amorphous HfO2 with 6.7 F per nm², C atom (bonded to 3 H and C) of intact adsorbed acetic acid, coverage 0.84 per nm² | r²SCAN+rVV10 (remark: one small patch, and a learned potential made the glass; the surface is metastable, as it has a lower form; at best metastable, as a reacted form is lower; a bond of the surface opens) | bond length C-H 1.09 Å | bond length C-C 1.48 Å | height above the adsorbate-free surface's top heavy atom 1.4 Å
α-quartz SiO2 (P3221), As on Si's site next to S on O's site, charge 0, spin 1/2, about C1 symmetry, nucleus: O with 1 Si at 1.63 Å and 1 As at 1.75 Å, 3.2 Å from the atom with the most spin | r²SCAN on HSE06 geometries (remark: in a test radical the isotropic part was over 25% off the all-electron value) | isotropic ¹⁷O hyperfine coupling a -26.7 MHz | axial ¹⁷O hyperfine coupling b (A∥ = a + 2b) -5.20 MHz
amorphous InZnO_x (In/Zn = 2/1), O atom (bonded to 3 In and 1 Zn at 1.99 to 2.31 Å), defect-free, quenched sample 8 | r²SCAN (remark: such values missed their lab check; a learned potential made the glass; the sign means little, as η is near 1) | quadrupole coupling C_Q of ¹⁷O 2.54 MHz | field-gradient asymmetry η 0.97
non-crystalline In–Ga–Zn oxide with [In]:[Ga]:[Zn] = 1:2:1, Ga atom (with a share of the trapped electrons; neighbours O at 1.87, 1.94 and 1.99 Å; nearest metal Ga at 2.57 Å; 1.54 Å from the defect) at an O vacancy (charge 0; the missing O was bonded to 1 In and 2 Ga; nearest metals Ga at 1.4 Å, Ga at 1.5 Å, In at 3.3 Å, In at 3.4 Å and Ga at 3.5 Å) | r²SCAN (remark: a learned potential made the glass; includes a lasting rearrangement of the glass) | gain of s electrons in the atom's sphere (relative to the same atom without the defect) 0.12
gas-phase abstraction pathway from SiH2I2 + NH2 to SiHI2 + NH3 | CCSD(T)//ωB97X-D3(BJ) (remark: the same calculation in ωB97M-V missed its lab check on activation energies; its basis overbinds saddles with such heavy atoms, so the barrier is probably too low) | activation enthalpy at 298 K (from separated reactants, doublet path) 11.9 kJ/mol
GaAs, tantalum interstitial defect, charge +2, spin 3/2, about Td symmetry, nucleus: Ga with 4 As at 2.44 to 2.48 Å, 4.72 Å from the atom with the most spin, mean of 12 alike | DD-PBE0 on HSE06 geometries (remark: the isotropic part lacks core polarization) | isotropic ⁶⁹Ga hyperfine coupling a 9.76 MHz | axial ⁶⁹Ga hyperfine coupling b (A∥ = a + 2b) 0.55 MHz
zircon-type ZrSiO4, phosphorus-for-silicon substitution, net spin 0 μB at charge +1 and 1 μB at charge 0 | DD-r²SCAN (remark: one charge is never the lowest (negative U); from an extrapolated curve; such values missed their lab check) | relaxation energy (charge 0, from the geometry of charge +1) 0.87 eV | Huang Rhys factor (charge 0, from the geometry of charge +1) 14
anatase (TiO2), complex formed by a nitrogen-for-oxygen substitution and a fluorine-for-oxygen substitution, charge +1, spin 1/2, about Cs symmetry, nucleus: O with 3 Ti at 1.92 to 2.00 Å, 3.05 Å from the atom with the most spin, mean of 2 alike | DD-PBE0 on HSE06 geometries (remark: this charge is never the stable one) | isotropic ¹⁷O hyperfine coupling a -2.20 MHz | axial ¹⁷O hyperfine coupling b (A∥ = a + 2b) -2.33 MHz | quadrupole coupling eQVzz/h of ¹⁷O 1.16 MHz | net spin on the atom (in its Voronoi cell) 0.014 electrons
baddeleyite (ZrO2), complex formed by a hydrogen interstitial defect and a lanthanum-for-zirconium substitution, charge -1, spin 1/2, about C1 symmetry, nucleus: Zr with 7 O at 2.14 to 2.23 Å and 1 H at 2.37 Å, with the most spin | r²SCAN on HSE06 geometries (remark: hardly checked against measurements for such a metal; this charge is never the stable one; much of the isotropic part may be the PAW potential's error; the isotropic part is numerically unsure by about 3 MHz; the orbital term is left out, and may be large; the isotropic part lacks core polarization; in a test radical the isotropic part was over 25% off the all-electron value) | isotropic ⁹¹Zr hyperfine coupling a 51.6 MHz
NH2* on Rh(211) at an acac precoverage of 1.7 nm⁻², 1.78 nm² cell, acac: acetylacetonate | optB88-vdW//rev-vdW-DF2 (remark: the same calculation in rev-vdW-DF2 missed its lab check on clean surfaces; the clean surface's cell may differ in width) | change in adsorption energy from the clean surface (positive if weaker) 0.06 eV
GaN (#186), periodically ordered alloy containing 1 Ge_Ga per 8 Ga lattice sites, wurtzite structure, neutral Ga7GeN8 cell of symmetry P3m1, in tension along [0001], other stresses relaxed | RPBE | true tensile stress (at 13.8% tensile strain) 20.6 GPa | true tensile stress (at 15% tensile strain) 19.8 GPa
bond scission in (CH3)2NNH2* to give N(CH3)2* and NH2* on Ru(0001) with a pre-existing CH2CHCHCH2 adlayer of density 2.0 nm⁻², 1.02 nm² cell | optB88-vdW//rev-vdW-DF2 (remark: the same calculation in rev-vdW-DF2 missed its lab check on clean surfaces' barriers; any barrier to entering the layer is left out) | energy of the transition state relative to the gas-phase reactant -1.08 eV
freestanding (001)-oriented Hf0.5Zr0.5O2 thin film 6 cation layers thick, cut from the ferroelectric orthorhombic Pca2_1 phase, polar axis c, Hf and Zr in alternate planes, with 1 H2O taken up on each face per 26 Å² cell, faces named by its polarization as cut | one-shot HSE06 on r²SCAN+rVV10 orbitals and geometries (remark: not checked against measurements; the film left that phase as it relaxed, and what it became depends on the search; sensitive to the arrangement of H; the k-mesh can miss a band edge) | electron affinity (polarization's positive face) 1.75 eV | electron affinity (polarization's negative face) 2.15 eV
Si(100)-(2×1):H with one H per dimer atom, etch step (*Si)2(*SiH)Si• + CH3F(g) → (*Si)2(*SiH)SiF + CH3(g) (the dangling bond taking F from CH3F), 1.18 nm² cell | r²SCAN+rVV10 | change in the cell's outward dipole (at the transition state, from the surface before the step) 0.30 e Å | Hirshfeld charge of the reacting Si atom (at the transition state) 0.08 e | Hirshfeld charge of the reacting C atom (at the transition state) 0.00 e | Hirshfeld charge of the reacting F atom (at the transition state) -0.10 e | change in the cell's outward dipole (after the step, with any gaseous product gone, from the surface before the step) -0.12 e Å
amorphous InZnO_x (In/Zn = 5/1), In atom (with a share of the trapped electrons; neighbours O at 2.02, 2.16 and 2.29 Å; nearest metal In at 2.89 Å; 2.79 Å from the defect) at interstitial H (charge -1; as a hydroxyl; nearest metals Zn at 2.6 Å, In at 2.6 Å, In at 2.7 Å, In at 2.8 Å and In at 2.8 Å) | LAK ΔSCF on r²SCAN geometries (remark: not checked against measurements; a learned potential made the glass; it may ionize in a larger cell; metals trap two of the electrons, and in HSE06 such forms are almost never as stable as charge +1; includes a lasting rearrangement of the glass; without the cell's charged background, about 0.2 eV higher per unit of positive charge) | core-level In 3d binding-energy shift (relative to its element's mean in the defect-free film) -0.31 eV
4H-SiC (P63mc), C on Si's site next to Cl on C's site, on the hexagonal site of C and the quasi-cubic site of Si, net spin 1 μB at charge 0 and 0 μB at charge -1 | HSE06 (remark: the same atoms are lower as another defect; depends on the cell's size; such values missed their lab check) | relaxation energy (charge 0, from the geometry of charge -1) 0.55 eV | Huang Rhys factor (charge 0, from the geometry of charge -1) 8.9 | effective phonon energy (charge 0, along the 0/-1 configuration coordinate) 57 meV | relaxation energy (charge -1, from the geometry of charge 0) 0.43 eV | Huang Rhys factor (charge -1, from the geometry of charge 0) 6.6 | effective phonon energy (charge -1, along the 0/-1 configuration coordinate) 59 meV